| formula | case | functional | remark | stable charge state across the a-InGaZnO₄ band gap [e] |
|---|---|---|---|---|
| interstitial H near the interface of amorphous SiO2 on amorphous InGaZnO4 | 6.0 Å into the amorphous InGaZnO4 from interface 2, bonded to 1 O at charge +1, bonded to 1 In + 1 Zn at charge -1 | r²SCAN | one site in one model; shallow levels aren't counted | 1 |